Relaxed structures from a DFT study of CH3C(CH3)NCHCHN adsorbed on Al-terminated NiAl(100)

They can include metastable forms and reference structures, such as a clean host or a free molecule. Learned potentials proposed many of the starting structures, and made any amorphous part.

A slab (Al48C5H8N2Ni36), relaxed in rev-vdW-DF2 with the first 48 atoms held:
99
Lattice="10.3862 0 0 -3.9947 9.5872 0 0 0 25" pbc="T T F"
Al 1.997 0.4 6
Al 5.992 1.198 6
Al -0.399 1.997 6
Al 3.595 2.796 6
Al 7.59 3.595 6
Al 1.198 4.394 6
Al 5.193 5.193 6
Al -1.198 5.992 6
Al 2.796 6.791 6
Al 6.791 7.59 6
Al 0.399 8.389 6
Al 4.394 9.188 6
Ni 0 0 7.44
Ni 3.995 0.799 7.44
Ni 7.989 1.598 7.44
Ni 1.598 2.397 7.44
Ni 5.593 3.196 7.44
Ni -0.799 3.995 7.44
Ni 3.196 4.794 7.44
Ni 7.19 5.593 7.44
Ni 0.799 6.392 7.44
Ni 4.794 7.19 7.44
Ni -1.598 7.989 7.44
Ni 2.397 8.788 7.44
Al 1.997 0.4 8.881
Al 5.992 1.198 8.881
Al -0.399 1.997 8.881
Al 3.595 2.796 8.881
Al 7.59 3.595 8.881
Al 1.198 4.394 8.881
Al 5.193 5.193 8.881
Al -1.198 5.992 8.881
Al 2.796 6.791 8.881
Al 6.791 7.59 8.881
Al 0.399 8.389 8.881
Al 4.394 9.188 8.881
Ni 0 0 10.321
Ni 3.995 0.799 10.321
Ni 7.989 1.598 10.321
Ni 1.598 2.397 10.321
Ni 5.593 3.196 10.321
Ni -0.799 3.995 10.321
Ni 3.196 4.794 10.321
Ni 7.19 5.593 10.321
Ni 0.799 6.392 10.321
Ni 4.794 7.19 10.321
Ni -1.598 7.989 10.321
Ni 2.397 8.788 10.321
Al -0.373 1.987 11.743
Al -1.188 5.976 11.746
Al 1.976 0.371 11.772
Al 5.974 1.229 11.754
Al 3.639 2.806 11.785
Al 7.586 3.615 11.768
Al 1.227 4.391 11.759
Al 5.193 5.199 11.802
Al 2.771 6.793 11.79
Al 6.767 7.596 11.765
Al 0.404 8.355 11.779
Al 4.374 9.198 11.761
Ni 7.996 1.645 13.133
Ni 3.945 0.72 13.188
Ni -0.761 3.947 13.165
Ni 3.22 4.825 13.239
Ni 7.216 5.622 13.162
Ni 1.701 2.375 13.291
Ni 0.708 6.32 13.33
Ni 4.681 7.302 13.312
Ni -1.59 7.88 13.271
Ni 2.403 8.831 13.272
Ni 6.301 9.585 13.256
Ni 5.87 3.358 13.554
Al 5.93 1.214 14.489
Al 1.992 0.321 14.592
Al -0.308 1.979 14.564
Al 3.708 2.811 14.561
Al 1.251 4.347 14.592
Al 5.21 5.339 14.648
Al 2.718 6.794 14.638
Al 6.754 7.593 14.555
Al 0.399 8.377 14.63
Al -1.284 5.935 14.692
Al 4.349 9.313 14.748
Al 7.845 3.427 14.978
N -1.799 4.804 16.066
N 8.997 2.118 16.192
C 8.545 0.717 16.596
H 6.429 1.323 16.832
H 0.206 0.037 17.021
C -0.958 4.308 17.034
C -0.768 2.956 17.162
C 7.249 0.832 17.4
C 9.588 0.027 17.479
H 5.317 8.561 17.643
H -0.434 4.995 17.71
H 2.884 9.429 17.708
H -0.153 2.52 17.951
H 7.401 1.45 18.306
H 9.668 0.499 18.476

A slab (Al48C5H8N2Ni36), relaxed in rev-vdW-DF2 with the first 48 atoms held:
99
Lattice="10.3862 0 0 -3.9947 9.5872 0 0 0 25" pbc="T T F"
Al 1.997 0.4 6
Al 5.992 1.198 6
Al -0.399 1.997 6
Al 3.595 2.796 6
Al 7.59 3.595 6
Al 1.198 4.394 6
Al 5.193 5.193 6
Al -1.198 5.992 6
Al 2.796 6.791 6
Al 6.791 7.59 6
Al 0.399 8.389 6
Al 4.394 9.188 6
Ni 0 0 7.44
Ni 3.995 0.799 7.44
Ni 7.989 1.598 7.44
Ni 1.598 2.397 7.44
Ni 5.593 3.196 7.44
Ni -0.799 3.995 7.44
Ni 3.196 4.794 7.44
Ni 7.19 5.593 7.44
Ni 0.799 6.392 7.44
Ni 4.794 7.19 7.44
Ni -1.598 7.989 7.44
Ni 2.397 8.788 7.44
Al 1.997 0.4 8.881
Al 5.992 1.198 8.881
Al -0.399 1.997 8.881
Al 3.595 2.796 8.881
Al 7.59 3.595 8.881
Al 1.198 4.394 8.881
Al 5.193 5.193 8.881
Al -1.198 5.992 8.881
Al 2.796 6.791 8.881
Al 6.791 7.59 8.881
Al 0.399 8.389 8.881
Al 4.394 9.188 8.881
Ni 0 0 10.321
Ni 3.995 0.799 10.321
Ni 7.989 1.598 10.321
Ni 1.598 2.397 10.321
Ni 5.593 3.196 10.321
Ni -0.799 3.995 10.321
Ni 3.196 4.794 10.321
Ni 7.19 5.593 10.321
Ni 0.799 6.392 10.321
Ni 4.794 7.19 10.321
Ni -1.598 7.989 10.321
Ni 2.397 8.788 10.321
Al 5.193 5.184 11.737
Al 2.795 6.807 11.749
Al 1.997 0.363 11.774
Al 6.011 1.185 11.798
Al -0.418 2.001 11.778
Al 3.626 2.789 11.751
Al 7.605 3.573 11.788
Al 1.182 4.395 11.752
Al -1.196 6.022 11.756
Al 6.791 7.607 11.784
Al 0.387 8.385 11.789
Al 4.371 9.209 11.8
Ni 1.634 2.416 13.128
Ni 7.191 5.606 13.136
Ni 10.37 0.023 13.177
Ni 3.958 0.782 13.211
Ni 3.18 4.782 13.235
Ni 0.844 6.37 13.17
Ni 4.781 7.154 13.175
Ni 5.651 3.228 13.254
Ni -0.823 3.988 13.293
Ni 8.016 1.612 13.447
Ni 2.43 8.769 13.385
Ni -1.85 8.002 13.551
Al -1.132 5.995 14.506
Al 1.94 0.497 14.642
Al 5.931 1.204 14.6
Al -0.311 2.019 14.633
Al 3.603 2.774 14.576
Al 1.208 4.371 14.611
Al 5.149 5.156 14.562
Al 2.767 6.74 14.611
Al 0.344 8.368 14.574
Al 4.479 9.196 14.705
Al 7.577 3.677 14.765
Al 6.642 7.363 14.963
N 5.41 8.324 16.054
N 6.083 5.694 16.194
C 7.023 4.561 16.598
H -1.622 5.91 16.824
H 5.375 3.172 17.037
C 4.838 7.546 17.031
C 5.192 6.229 17.165
C 8.186 5.151 17.396
C 6.313 3.538 17.49
H 6.964 2.664 17.654
H -1.487 4.371 17.703
H 4.091 7.977 17.709
H 4.798 5.593 17.958
H 7.819 5.672 18.301
H 6.068 3.95 18.487

A slab (Al48C5H8N2Ni36), relaxed in rev-vdW-DF2 with the first 48 atoms held:
99
Lattice="10.3862 0 0 -3.9947 9.5872 0 0 0 25" pbc="T T F"
Al 1.997 0.4 6
Al 5.992 1.198 6
Al -0.399 1.997 6
Al 3.595 2.796 6
Al 7.59 3.595 6
Al 1.198 4.394 6
Al 5.193 5.193 6
Al -1.198 5.992 6
Al 2.796 6.791 6
Al 6.791 7.59 6
Al 0.399 8.389 6
Al 4.394 9.188 6
Ni 0 0 7.44
Ni 3.995 0.799 7.44
Ni 7.989 1.598 7.44
Ni 1.598 2.397 7.44
Ni 5.593 3.196 7.44
Ni -0.799 3.995 7.44
Ni 3.196 4.794 7.44
Ni 7.19 5.593 7.44
Ni 0.799 6.392 7.44
Ni 4.794 7.19 7.44
Ni -1.598 7.989 7.44
Ni 2.397 8.788 7.44
Al 1.997 0.4 8.881
Al 5.992 1.198 8.881
Al -0.399 1.997 8.881
Al 3.595 2.796 8.881
Al 7.59 3.595 8.881
Al 1.198 4.394 8.881
Al 5.193 5.193 8.881
Al -1.198 5.992 8.881
Al 2.796 6.791 8.881
Al 6.791 7.59 8.881
Al 0.399 8.389 8.881
Al 4.394 9.188 8.881
Ni 0 0 10.321
Ni 3.995 0.799 10.321
Ni 7.989 1.598 10.321
Ni 1.598 2.397 10.321
Ni 5.593 3.196 10.321
Ni -0.799 3.995 10.321
Ni 3.196 4.794 10.321
Ni 7.19 5.593 10.321
Ni 0.799 6.392 10.321
Ni 4.794 7.19 10.321
Ni -1.598 7.989 10.321
Ni 2.397 8.788 10.321
Al 6 1.168 11.749
Al 3.595 2.796 11.75
Al 7.627 3.599 11.746
Al -1.237 5.99 11.746
Al 0.395 8.421 11.749
Al 1.988 0.406 11.796
Al -0.373 2.002 11.788
Al 1.202 4.385 11.769
Al 5.196 5.21 11.763
Al 2.789 6.799 11.767
Al 6.757 7.594 11.786
Al 4.407 9.16 11.796
Ni 5.669 3.182 13.128
Ni 0.704 6.447 13.103
Ni 3.978 0.828 13.249
Ni 8.007 1.594 13.159
Ni 3.201 4.817 13.177
Ni 7.156 5.55 13.25
Ni -1.597 7.976 13.24
Ni 0.037 0.043 13.332
Ni -0.751 4.059 13.279
Ni 2.396 8.704 13.341
Ni 1.643 2.381 13.359
Ni 4.684 7.124 13.38
Al 6.034 1.213 14.534
Al 3.703 2.851 14.546
Al 6.753 7.558 14.549
Al -0.433 2.041 14.641
Al 7.61 3.554 14.605
Al 1.269 4.375 14.613
Al 5.191 5.116 14.647
Al 0.396 8.474 14.613
Al 4.396 9.213 14.623
Al -1.247 5.991 14.659
Al 2.655 6.712 14.729
Al 2.031 0.395 14.781
N 1.446 5.797 15.86
N -0.262 8.376 16.413
C 0.242 5.954 16.544
C -1.264 9.459 16.698
H 4.367 1.329 16.865
C -0.475 7.131 16.87
H -0.103 5.082 17.118
H -3.026 8.198 17.16
C 3.462 1.011 17.411
H 2.81 1.892 17.532
H -1.286 6.963 17.587
C -2.423 9.019 17.59
H 0.889 0.284 17.733
H 3.794 0.687 18.416
H -2.082 8.697 18.593

A slab (Al48C5H8N2Ni36), relaxed in rev-vdW-DF2 with the first 48 atoms held:
99
Lattice="10.3862 0 0 -3.9947 9.5872 0 0 0 25" pbc="T T F"
Al 1.997 0.4 6
Al 5.992 1.198 6
Al -0.399 1.997 6
Al 3.595 2.796 6
Al 7.59 3.595 6
Al 1.198 4.394 6
Al 5.193 5.193 6
Al -1.198 5.992 6
Al 2.796 6.791 6
Al 6.791 7.59 6
Al 0.399 8.389 6
Al 4.394 9.188 6
Ni 0 0 7.44
Ni 3.995 0.799 7.44
Ni 7.989 1.598 7.44
Ni 1.598 2.397 7.44
Ni 5.593 3.196 7.44
Ni -0.799 3.995 7.44
Ni 3.196 4.794 7.44
Ni 7.19 5.593 7.44
Ni 0.799 6.392 7.44
Ni 4.794 7.19 7.44
Ni -1.598 7.989 7.44
Ni 2.397 8.788 7.44
Al 1.997 0.4 8.881
Al 5.992 1.198 8.881
Al -0.399 1.997 8.881
Al 3.595 2.796 8.881
Al 7.59 3.595 8.881
Al 1.198 4.394 8.881
Al 5.193 5.193 8.881
Al -1.198 5.992 8.881
Al 2.796 6.791 8.881
Al 6.791 7.59 8.881
Al 0.399 8.389 8.881
Al 4.394 9.188 8.881
Ni 0 0 10.321
Ni 3.995 0.799 10.321
Ni 7.989 1.598 10.321
Ni 1.598 2.397 10.321
Ni 5.593 3.196 10.321
Ni -0.799 3.995 10.321
Ni 3.196 4.794 10.321
Ni 7.19 5.593 10.321
Ni 0.799 6.392 10.321
Ni 4.794 7.19 10.321
Ni -1.598 7.989 10.321
Ni 2.397 8.788 10.321
Al 1.997 0.399 11.8
Al 6.003 1.212 11.758
Al -0.361 1.967 11.773
Al 3.607 2.815 11.752
Al 7.6 3.6 11.769
Al 1.207 4.41 11.758
Al 5.193 5.193 11.763
Al -1.224 5.981 11.765
Al 2.797 6.802 11.77
Al 6.775 7.567 11.787
Al 0.356 8.413 11.773
Al 4.394 9.16 11.766
Ni 8.055 1.578 13.219
Ni 5.603 3.23 13.206
Ni -0.754 3.934 13.211
Ni 3.224 4.816 13.207
Ni 0.756 6.445 13.219
Ni 2.323 8.806 13.21
Ni 4.03 0.904 13.274
Ni 1.682 2.47 13.274
Ni 7.082 5.574 13.333
Ni 4.818 7.082 13.333
Ni -1.677 7.936 13.296
Ni 6.372 9.494 13.296
Al -1.218 5.915 14.535
Al 4.33 9.14 14.536
Al 2.005 0.411 14.598
Al 6.055 1.228 14.583
Al -0.325 1.959 14.606
Al 7.627 3.558 14.591
Al 1.202 4.464 14.583
Al 2.747 6.811 14.591
Al 0.335 8.443 14.606
Al 3.597 2.798 14.69
Al 6.795 7.598 14.801
Al 5.154 5.133 14.94
N 4.26 3.793 16.08
N 5.663 5.901 16.645
C 6.483 7.128 16.789
H -2.051 5.986 17.092
H 4.72 8.402 17.098
C 4.43 4.055 17.369
C -2.61 6.82 17.555
H -1.95 7.701 17.578
C 5.705 8.204 17.557
H 6.267 9.151 17.58
C 5.196 5.205 17.685
H 4.006 3.423 18.159
H 7.57 6.526 18.602
H 5.515 7.901 18.605
H 5.392 5.504 18.718

A slab (Al48C5H8N2Ni36), relaxed in rev-vdW-DF2 with the first 48 atoms held:
99
Lattice="10.3862 0 0 -3.9947 9.5872 0 0 0 25" pbc="T T F"
Al 1.997 0.4 6
Al 5.992 1.198 6
Al -0.399 1.997 6
Al 3.595 2.796 6
Al 7.59 3.595 6
Al 1.198 4.394 6
Al 5.193 5.193 6
Al -1.198 5.992 6
Al 2.796 6.791 6
Al 6.791 7.59 6
Al 0.399 8.389 6
Al 4.394 9.188 6
Ni 0 0 7.44
Ni 3.995 0.799 7.44
Ni 7.989 1.598 7.44
Ni 1.598 2.397 7.44
Ni 5.593 3.196 7.44
Ni -0.799 3.995 7.44
Ni 3.196 4.794 7.44
Ni 7.19 5.593 7.44
Ni 0.799 6.392 7.44
Ni 4.794 7.19 7.44
Ni -1.598 7.989 7.44
Ni 2.397 8.788 7.44
Al 1.997 0.4 8.881
Al 5.992 1.198 8.881
Al -0.399 1.997 8.881
Al 3.595 2.796 8.881
Al 7.59 3.595 8.881
Al 1.198 4.394 8.881
Al 5.193 5.193 8.881
Al -1.198 5.992 8.881
Al 2.796 6.791 8.881
Al 6.791 7.59 8.881
Al 0.399 8.389 8.881
Al 4.394 9.188 8.881
Ni 0 0 10.321
Ni 3.995 0.799 10.321
Ni 7.989 1.598 10.321
Ni 1.598 2.397 10.321
Ni 5.593 3.196 10.321
Ni -0.799 3.995 10.321
Ni 3.196 4.794 10.321
Ni 7.19 5.593 10.321
Ni 0.799 6.392 10.321
Ni 4.794 7.19 10.321
Ni -1.598 7.989 10.321
Ni 2.397 8.788 10.321
Al 1.989 0.43 11.749
Al 3.6 2.763 11.749
Al 5.232 5.195 11.746
Al 6.754 7.586 11.746
Al 0.4 8.388 11.75
Al 6.002 1.192 11.796
Al -0.412 2.025 11.796
Al 7.624 3.591 11.786
Al 1.206 4.386 11.767
Al -1.201 5.975 11.763
Al 2.793 6.8 11.769
Al 4.368 9.183 11.787
Ni 3.291 4.738 13.103
Ni -1.674 8.004 13.129
Ni 10.369 0.004 13.159
Ni 4.012 0.77 13.249
Ni 5.593 3.208 13.24
Ni 0.794 6.368 13.177
Ni 7.953 1.555 13.332
Ni 1.599 2.482 13.341
Ni 7.226 5.635 13.25
Ni 4.746 7.126 13.279
Ni -0.689 4.061 13.38
Ni 2.352 8.803 13.358
Al 1.956 0.385 14.534
Al 7.629 3.626 14.548
Al 0.293 8.334 14.546
Al -0.401 1.972 14.623
Al 3.599 2.711 14.614
Al -1.196 6.069 14.647
Al 2.727 6.809 14.613
Al 6.771 7.631 14.605
Al 4.428 9.143 14.641
Al 1.341 4.473 14.729
Al 5.242 5.194 14.658
Al 5.959 1.202 14.78
N 2.55 5.387 15.861
N 4.259 2.808 16.413
C 3.755 5.23 16.545
C 5.261 1.726 16.699
H 3.626 0.268 16.864
C 4.471 4.053 16.871
H 4.1 6.102 17.118
H 7.022 2.989 17.16
C 4.529 0.588 17.412
H 1.187 9.295 17.537
C 6.421 2.165 17.588
H 5.282 4.22 17.588
H 7.105 1.315 17.729
H 4.193 0.915 18.414
H 6.081 2.484 18.593
